Computed values

compound; system; theory; remark; ¹⁷O quadrupolar coupling constant C_Q [MHz]; EFG tensor asymmetry
a-InGaZnO₄ (low density, 4.75 g/cc); "O atom (bonded to 1 In and 2 Ga; 2.80 Å from the defect) at an O vacancy holding one H (charge +1; as H on metal; the missing O was bonded to 1 In, 1 Ga and 1 Zn; nearest metals Zn at 1.8 Å, Ga at 2.2 Å, In at 2.2 Å, Ga at 3.2 Å and Zn at 3.7 Å)"; r²SCAN; "such values missed their lab check; a learned potential made the glass"; 5.18; 0.81